Ti5MoIr6 (Pm), neutral H interstitial, 24-atom cell, from the pure elements by PET-OMAD-S (machine-learned potential) -> formation enthalpy -0.3 eV
PbSiGe2 (R3m), Ge_i[0], 28-atom cell, from the pure elements by GGA-PBE -> formation enthalpy 1.2 eV
Ga3Al2Sb5 (Cm), V_Sb[0] (site 3 of 5), 30-atom cell, from the pure elements by LAK (remark: doubtful: it includes the strain energy of another functional's geometry) -> formation enthalpy 3.3 eV
InBNSb (R3m), neutral N vacancy, 28-atom cell, from the pure elements by PET-MAD-S 1.6 (machine-learned potential) -> formation enthalpy 2.1 eV
SnGeS4 (P3m1), Sn_Ge[0], 24-atom cell, from the pure elements by LDA (remark: doubtful: it includes the strain energy of another functional's geometry) -> formation enthalpy -0.6 eV
Ge2CO2 (I-4m2), V_O[0], 25-atom cell, from the pure elements by SevenNet-0+D3(BJ) (machine-learned potential) -> formation enthalpy 2.7 eV
Na3Cr3GeO8 (P2/m), H_i[0], 30-atom cell, from the pure elements by GGA-PBEsol -> formation enthalpy 1.4 eV
Na2WO4 (Fd-3m), neutral Na-on-W antisite, 56-atom cell, from the pure elements by vdW-DF-C09 (remark: doubtful: it includes the strain energy of another functional's geometry) -> formation enthalpy 15.2 eV
Li5CuO2S (P4/mmm), S_Cu[0], 36-atom cell, from the pure elements by AM05 (remark: doubtful: it includes the strain energy of another functional's geometry) -> formation enthalpy 1.2 eV
In4GaP3As2 (Cm), P_i[0], 30-atom cell, from the pure elements by GGA-PBEsol -> formation enthalpy 2.7 eV
2H-WSe2 (P63/mmc), neutral W vacancy, under +0.5% of biaxial strain in the (0001) plane, 24-atom cell, W-rich by PET-OMat-S (machine-learned potential) (remark: doubtful: it includes the strain energy of another functional's geometry) -> formation enthalpy 4.2 eV
TeSe (P3_221), V_Se[0], 24-atom cell, Se-rich by GGA-PBEsol (remark: doubtful: it includes the strain energy of another functional's geometry) -> formation enthalpy 0.8 eV
CdPtF6 (R-3), V_Cd[0], 32-atom cell, from the pure elements by r²SCAN -> formation enthalpy 7.0 eV
SbSeI (Pnma), F_i[0], 24-atom cell, from the pure elements by SevenNet-0 (machine-learned potential) (remark: doubtful: it includes the strain energy of another functional's geometry) -> formation enthalpy -1.8 eV
InGa2AlO6 (Cm), V_O[0] (next to 2 Al), 30-atom cell, from the pure elements by GGA-PBEsol (remark: doubtful: it includes the strain energy of another functional's geometry) -> formation enthalpy 5.5 eV
Ta2Nb4AsP5 (Cm), neutral As-on-P antisite (site 2 of 5), 36-atom cell, from the pure elements by SevenNet-0 (machine-learned potential) -> formation enthalpy 0.8 eV
In2NP (R3m), V_In[0] (next to 1 N), 28-atom cell, from the pure elements by GGA-PBEsol -> formation enthalpy 1.7 eV
YScAlN3 (Pm), neutral Al vacancy (6-fold site), 24-atom cell, from the pure elements by SCAN (remark: doubtful: it includes the strain energy of another functional's geometry) -> formation enthalpy 8.3 eV
Cs2AgInBr6 (I4/mmm), V_Cs[0], 30-atom cell, from the pure elements by PET-MAD-S 1.6+D3(BJ) (machine-learned potential) -> formation enthalpy 5.0 eV
Bi3Sb3Se4S2 (P3m1), V_Se[0] (site 1 of 4), 36-atom cell, from the pure elements by r2SCAN+D3(BJ) -> formation enthalpy 1.5 eV
Sr4Bi3 (I-43d), V_Sr[0], 28-atom cell, Bi-rich by GGA-PBE -> formation enthalpy 1.4 eV
cubic LuH2, V_H[0], 24-atom cell, H-rich by r²SCAN -> formation enthalpy 1.5 eV
SnSSe, Se_Sn[0] in a sheet, under +2.4% of biaxial strain in its plane, 36-atom cell, from the pure elements by MACE-MPA-0 (machine-learned potential) -> formation enthalpy 1.8 eV
4H-BaRuO3 (P6_3/mmc), V_Ba[0] (site 2 of 2), 40-atom cell, from the pure elements by MACE-MPA-0 (machine-learned potential) -> formation enthalpy 5.8 eV